DFT results

compound; system; method; calculated widest gap near the Fermi level [eV]; calculated gap between filled and empty levels [eV]; lab value
wurtzstannite Cu2HgGeS4; In substitutional on Hg, 1 in every 4 substituted; r²SCAN+D3(BJ)+SOC; 0.217; 0.000; undoped Cu2HgGeS4 (high-temperature orthorhombic, Pmn21): band gap 1.6 eV